tetragonal Ca8Zn3Ag (space group P422)
functional: PET-OMat-S (machine-learned potential)
shear modulus (Hill average): 11.07 GPa
Young's modulus (Hill average): 29.14 GPa
highest zone-centre vibration of the computed cell: 173.8 cm⁻¹
Poisson's ratio (Hill average): 0.316
longitudinal speed of sound in a polycrystal: 3.849 km/s
transverse speed of sound in a polycrystal: 1.997 km/s

CdZn3Sn2O8 (space group R-3m)
functional: PBEsol
shear modulus (Hill average): 43.18 GPa
Young's modulus (Hill average): 118.8 GPa
elastic constant C11: 228.7 GPa
elastic constant C12: 128.4 GPa
elastic constant C13: 118.9 GPa

tetragonal Pt5ZnSe (space group P4/mmm)
functional: SevenNet-l3i5 (machine-learned potential)
shear modulus (Hill average): 42.16 GPa
Young's modulus (Hill average): 117.3 GPa
elastic constant C11: 234.8 GPa
elastic constant C12: 158.5 GPa
elastic constant C13: 153.1 GPa
elastic constant C33: 215.1 GPa

orthorhombic In5P2As3 (space group Imm2)
functional: PBEsol
shear modulus (Hill average): 28.54 GPa
Young's modulus (Hill average): 73.83 GPa
Poisson's ratio (Hill average): 0.293
Vickers hardness (empirical estimate): 4.309 GPa
longitudinal speed of sound in a polycrystal: 4.298 km/s
transverse speed of sound in a polycrystal: 2.323 km/s

rhombohedral La2PSe (space group R-3m)
functional: PET-OMAD-S (machine-learned potential)
shear modulus (Hill average): 30.72 GPa
Young's modulus (Hill average): 80.09 GPa
elastic constant C11: 104.1 GPa
elastic constant C12: 43.91 GPa
elastic constant C13: 54.11 GPa
elastic constant C33: 99.12 GPa

tetragonal YCdCu (space group I4mm)
functional: PET-OMAD-S (machine-learned potential)
shear modulus (Hill average): 22.62 GPa
Young's modulus (Hill average): 61.24 GPa
elastic constant C11: 88.10 GPa
elastic constant C12: 51.91 GPa
elastic constant C13: 67.41 GPa
elastic constant C33: 80.76 GPa

tetragonal V4Rh4Ga2BiSb (space group I-4)
functional: PBEsol
shear modulus (Hill average): 48.86 GPa
Young's modulus (Hill average): 133.2 GPa
elastic constant C11: 221.0 GPa
elastic constant C12: 135.5 GPa
elastic constant C13: 133.4 GPa

rhombohedral SrSnF6 (space group R-3)
functional: PBEsol
shear modulus (Hill average): 9.26 GPa
Young's modulus (Hill average): 18.09 GPa
elastic constant C11: 17.97 GPa
elastic constant C12: -8.41 GPa
elastic constant C13: 4.87 GPa

rhombohedral SrTl2Sb2 (space group R-3m)
functional: PET-OMat-S (machine-learned potential)
shear modulus (Hill average): 14.41 GPa
Young's modulus (Hill average): 36.84 GPa
elastic constant C11: 53.35 GPa
elastic constant C12: 15.57 GPa
elastic constant C13: 17.40 GPa
elastic constant C33: 42.45 GPa

rhombohedral K4CdN2 (space group R-3m)
functional: PET-OMAD-S (machine-learned potential)
shear modulus (Hill average): 10.24 GPa
Young's modulus (Hill average): 26.84 GPa
elastic constant C11: 35.84 GPa
elastic constant C12: 15.96 GPa
elastic constant C13: 11.96 GPa
elastic constant C33: 66.84 GPa

orthorhombic CdZn4Se3Te2 (space group Imm2)
functional: PET-OMat-S (machine-learned potential)
shear modulus (Hill average): 21.89 GPa
Young's modulus (Hill average): 56.87 GPa
Poisson's ratio (Hill average): 0.299
longitudinal speed of sound in a polycrystal: 3.797 km/s
transverse speed of sound in a polycrystal: 2.033 km/s
elastic Debye temperature: 224.9 K

orthorhombic YAgTiS4 (space group Imma)
functional: PET-OMAD-S+D3(BJ) (machine-learned potential)
shear modulus (Hill average): 24.32 GPa
Young's modulus (Hill average): 66.09 GPa
Poisson's ratio (Hill average): 0.359
longitudinal speed of sound in a polycrystal: 5.049 km/s
transverse speed of sound in a polycrystal: 2.371 km/s
elastic Debye temperature: 290.6 K

cubic Cs2NaRhCl6 (space group Fm-3m)
functional: PET-MAD-S 1.6 (machine-learned potential)
shear modulus (Hill average): 15.69 GPa
Young's modulus (Hill average): 38.85 GPa
elastic constant C11: 46.47 GPa
elastic constant C12: 13.82 GPa
elastic constant C44: 15.28 GPa
Poisson's ratio (Hill average): 0.238

tetragonal TiCuAl2 (space group P4mm)
functional: PET-OMat-S (machine-learned potential)
shear modulus (Hill average): 48.85 GPa
Young's modulus (Hill average): 127.8 GPa
elastic constant C11: 151.6 GPa
elastic constant C12: 86.36 GPa
elastic constant C13: 98.73 GPa
elastic constant C33: 129.2 GPa

trigonal CaY2Te3 (space group P-3m1)
functional: SevenNet-l3i5 (machine-learned potential)
shear modulus (Hill average): 16.88 GPa
Young's modulus (Hill average): 44.96 GPa
elastic constant C11: 65.38 GPa
elastic constant C12: 28.12 GPa
elastic constant C13: 38.92 GPa
elastic constant C33: 57.64 GPa

tetragonal Ag2CdS4 (space group I41/a)
functional: PBEsol
shear modulus (Hill average): 19.06 GPa
Young's modulus (Hill average): 52.28 GPa
elastic constant C11: 89.51 GPa
elastic constant C12: 41.25 GPa
elastic constant C13: 62.30 GPa
elastic constant C33: 121.3 GPa

monoclinic Sr6Bi3IBr2 (space group C2/m)
functional: PET-OMat-S (machine-learned potential)
shear modulus (Hill average): 10.80 GPa
Young's modulus (Hill average): 27.22 GPa
highest zone-centre vibration of the computed cell: 127.2 cm⁻¹
energy of mixing from Sr2BiI and Sr2BiBr in the R-3m structure: 3.643 meV/atom
Poisson's ratio (Hill average): 0.261
longitudinal speed of sound in a polycrystal: 2.591 km/s

monoclinic Ac4N2Te3 (space group C2/m)
functional: PBEsol
shear modulus (Hill average): 22.79 GPa
Young's modulus (Hill average): 58.11 GPa
Poisson's ratio (Hill average): 0.275
longitudinal speed of sound in a polycrystal: 3.041 km/s
transverse speed of sound in a polycrystal: 1.694 km/s

cubic LaSc3S4 (space group Pm-3m)
functional: SevenNet-0 (machine-learned potential)
shear modulus (Hill average): 30.63 GPa
Young's modulus (Hill average): 83.04 GPa
highest zone-centre vibration of the computed cell: 316.7 cm⁻¹
energy of mixing from ScS and LaS in the Fm-3m structure: 109.4 meV/atom
Poisson's ratio (Hill average): 0.356
longitudinal speed of sound in a polycrystal: 5.742 km/s

tetragonal Rb4TeSe (space group P4/mmm)
functional: LDA
shear modulus (Hill average): 6.50 GPa
Young's modulus (Hill average): 17.22 GPa
elastic constant C11: 24.72 GPa
elastic constant C12: 12.57 GPa
elastic constant C13: 11.73 GPa

RuPt2Zn (space group I-4m2)
functional: PET-OMat-S (machine-learned potential)
shear modulus (Hill average): 83.38 GPa
Young's modulus (Hill average): 221.9 GPa
elastic constant C11: 290.1 GPa
elastic constant C12: 182.3 GPa
elastic constant C13: 179.2 GPa
elastic constant C33: 303.1 GPa

MnFe3Au2C2 (space group Pm)
functional: PET-OMat-S (machine-learned potential)
shear modulus (Hill average): 63.19 GPa
Young's modulus (Hill average): 169.3 GPa
highest zone-centre vibration of the computed cell: 697.9 cm⁻¹
energy of mixing from Mn2AuC and Fe2AuC in the R-3m structure: -2.543 meV/atom
Poisson's ratio (Hill average): 0.340
longitudinal speed of sound in a polycrystal: 4.785 km/s

A15 Zr3Hg
functional: PET-OMAD-S (machine-learned potential)
shear modulus (Hill average): 54.40 GPa
Young's modulus (Hill average): 139.9 GPa
elastic constant C11: 212.7 GPa
elastic constant C12: 57.41 GPa
elastic constant C44: 42.74 GPa
Poisson's ratio (Hill average): 0.286

In2GaAlSb4 (space group Amm2)
functional: PBEsol
shear modulus (Hill average): 23.92 GPa
Young's modulus (Hill average): 61.34 GPa
highest zone-centre vibration of the computed cell: 298.0 cm⁻¹
energy of mixing from In3AlSb4 and Ga3AlSb4 in the Amm2 structure: 5.019 meV/atom
Poisson's ratio (Hill average): 0.282
Vickers hardness (empirical estimate): 3.612 GPa

Zr4InSnN2 (space group P-6m2)
functional: PET-OMat-S (machine-learned potential)
shear modulus (Hill average): 64.13 GPa
Young's modulus (Hill average): 164.9 GPa
elastic constant C11: 201.5 GPa
elastic constant C12: 94.39 GPa
elastic constant C13: 86.24 GPa
elastic constant C33: 219.2 GPa

Ca4BiSeSI (space group I-4m2)
functional: LDA
shear modulus (Hill average): 29.64 GPa
Young's modulus (Hill average): 72.90 GPa
highest zone-centre vibration of the computed cell: 233.1 cm⁻¹
Poisson's ratio (Hill average): 0.230
longitudinal speed of sound in a polycrystal: 4.303 km/s
transverse speed of sound in a polycrystal: 2.548 km/s

tetragonal GaAl4P5 (space group I-4m2)
functional: PET-OMAD-S (machine-learned potential)
shear modulus (Hill average): 43.16 GPa
Young's modulus (Hill average): 110.2 GPa
elastic constant C11: 148.4 GPa
elastic constant C12: 34.84 GPa
elastic constant C13: 62.58 GPa
elastic constant C33: 120.8 GPa

Mg2FeH6 (space group Fm-3m)
functional: PET-OMAD-S (machine-learned potential)
shear modulus (Hill average): 62.41 GPa
Young's modulus (Hill average): 147.6 GPa
elastic constant C11: 172.0 GPa
elastic constant C12: 30.18 GPa
elastic constant C44: 57.31 GPa
Poisson's ratio (Hill average): 0.182

InGaAs2O8 (space group P-1)
functional: MACE-MPA-0 (machine-learned potential)
shear modulus (Hill average): 93.79 GPa
Young's modulus (Hill average): 238.0 GPa
Poisson's ratio (Hill average): 0.269
longitudinal speed of sound in a polycrystal: 7.025 km/s
transverse speed of sound in a polycrystal: 3.949 km/s
elastic Debye temperature: 594.8 K

monoclinic AlIn3AsSb3 (space group Cm)
functional: PET-OMat-S (machine-learned potential)
shear modulus (Hill average): 22.14 GPa
Young's modulus (Hill average): 56.56 GPa
highest zone-centre vibration of the computed cell: 303.9 cm⁻¹
energy of mixing from In4AsSb3 and Al4AsSb3 in the I-42m structure: 4.571 meV/atom
Poisson's ratio (Hill average): 0.277
Vickers hardness (empirical estimate): 3.343 GPa

orthorhombic CaMg2Se3 (space group Immm)
functional: MACE-MPA-0 (machine-learned potential)
shear modulus (Hill average): 35.41 GPa
Young's modulus (Hill average): 87.63 GPa
Poisson's ratio (Hill average): 0.237
longitudinal speed of sound in a polycrystal: 5.104 km/s
transverse speed of sound in a polycrystal: 2.995 km/s
elastic Debye temperature: 348.4 K

Pb3Si4Ge7 (space group R3m)
functional: PET-MAD-S 1.6 (machine-learned potential)
shear modulus (Hill average): 29.62 GPa
Young's modulus (Hill average): 75.88 GPa
elastic constant C11: 98.44 GPa
elastic constant C12: 35.59 GPa
elastic constant C13: 34.93 GPa
elastic constant C33: 112.8 GPa